Simulation summary

PW91 gives InNi₂Nb (P4/mmm, No. 123) a calculated band-gap energy of 0.00 eV.

PBE+D3(BJ) predicts that HgSe₂ (Pa3̄, No. 205) (lattice fixed to that of HgS₂) has a calculated band-gap energy of 0.00 eV.

HSE03 predicts that Au₄SSe (Amm2, No. 38) has a calculated band-gap energy of 0.90 eV.

HSE06 hybrid DFT gives Al₂PbCeO₆ (R32, No. 155) (under biaxial strain of -3.6% in the (0001) plane) (remark: doubtful: the step to a band edge, which was taken from another method's bands, may not hold here) a calculated band-gap energy of 1.13 eV.

GGA-PBE gives TaBiLaKO₆ (P4mm, No. 99) a calculated band-gap energy of 1.70 eV.

Measurements on Nb2O5 (amorphous) find a band gap of 3.4 eV. HSE06@PBE predicts that Nb2O5 (P21/m) has a calculated band-gap energy of 4.58 eV.

GGA-PBEsol gives TiHf₂O₆ (I4/mmm, No. 139) a calculated band-gap energy of 1.44 eV.

Experiment gives unstrained Ga0.5In0.5As (alloy, F-43m) a band gap of 0.75 eV. PBEsol0 predicts that InGaAs2 (Pmn21) (on the lattice of InGaP2) has a calculated band-gap energy of 1.96 eV.

HSE06@PBE predicts that TaNbLi₂O₆ (R3, No. 146) has a calculated band-gap energy of 6.04 eV.

GGA-PBEsol gives CdHg₂SeTe₂ (Imm2, No. 44) a calculated band-gap energy of 0.00 eV.

GGA-PBEsol gives a two-dimensional (2D) nanosheet of BiSbSe₃ (biaxial in-plane strain ε = -1.2%) a calculated band-gap energy of 0.69 eV.

HSE06@PBE gives Sn₂PbBaO₆ (P4/mmm, No. 123) (ε_[110] = -3%, uniaxial) a calculated band-gap energy of 2.48 eV.

In experiments on PdO (phase not stated), the band gap is 0.8 eV (approximate, p-type). HSE06 hybrid DFT predicts that PdO (P6₃mc, No. 186) has a calculated band-gap energy of 0.00 eV.

In the lab, BN (P63/mmc) shows a band gap of 6.4 eV (hexagonal, approximate). DFT-LDA predicts that hexagonal BN has a calculated band-gap energy of 3.11 eV.

r²SCAN+rVV10 gives WBaO₄ (I4₁/a, No. 88) (at p = 6 GPa) a calculated band-gap energy of 5.19 eV.

GGA-PBEsol predicts that Cd₂SSe (P3m1, No. 156) (under biaxial strain of -0.5% in the (0001) plane) has a calculated band-gap energy of 0.48 eV.